Calculated properties

K2Fe(SO4)2·6H2O Tutton salt | r2SCAN+U | electron density of states mass: 11 m_e | effective density of conduction states at 300 K: 9.5e+20 per cm³ | distance to the next conduction band of its spin: 0.00 eV | distance to the conduction bottom of the other spin: 0.01 eV | hole density of states mass: 23 m_e | effective density of valence states at 300 K: 2.8e+21 per cm³
RbAmGeS4 in P21 | r2SCAN+rVV10 | electron density of states mass: 7.1 m_e | effective density of conduction states at 300 K: 4.8e+20 per cm³ | distance to the next conduction band of its spin: 0.00 eV | distance to the conduction bottom of the other spin: 2.10 eV | hole mass: 5.3 m_e | hole density of states mass: 6.0 m_e
CaBiVO5 in Pbca | r²SCAN | electron density of states mass: 7.4 m_e | effective density of conduction states at 300 K: 5e+20 per cm³ | distance to the next conduction band: 0.00 eV | hole mass: 6.8 m_e | hole density of states mass: 8.5 m_e | effective density of valence states at 300 K: 6.2e+20 per cm³
RbLaHgSe3 in Cmcm | r2SCAN+rVV10 | electron density of states mass: 0.27 m_e | effective density of conduction states at 300 K: 3.5e+18 per cm³ | distance to the next conduction band: 0.90 eV | hole mass: 1.6 m_e | hole density of states mass: 2.3 m_e | effective density of valence states at 300 K: 8.6e+19 per cm³
MnGa2I4Br4 in C2/m | r2SCAN+U+rVV10 | electron density of states mass: 1.3 m_e | effective density of conduction states at 300 K: 3.8e+19 per cm³ | distance to the next conduction band of its spin: 0.40 eV | hole mass: 6.1 m_e | hole density of states mass: 12 m_e | effective density of valence states at 300 K: 1.1e+21 per cm³
Lu3Y13O24 in C2 | r²SCAN | electron density of states mass: 0.54 m_e | effective density of conduction states at 300 K: 1e+19 per cm³ | distance to the next conduction band: 0.51 eV | hole mass: 4.8 m_e | hole density of states mass: 6.4 m_e | effective density of valence states at 300 K: 4.1e+20 per cm³
Rb2ScInTe4 in I-42m | r2SCAN+rVV10 | electron density of states mass: 5.4 m_e | effective density of conduction states at 300 K: 3.2e+20 per cm³ | distance to the next conduction band: 0.39 eV | hole mass: 1.5 m_e | hole density of states mass: 1.5 m_e | effective density of valence states at 300 K: 4.6e+19 per cm³
RbLiZrS3 in P21/m | r²SCAN | electron density of states mass: 2.6 m_e | effective density of conduction states at 300 K: 1.1e+20 per cm³ | distance to the next conduction band: 0.24 eV | hole mass: 1.2 m_e | hole density of states mass: 4.4 m_e | effective density of valence states at 300 K: 2.3e+20 per cm³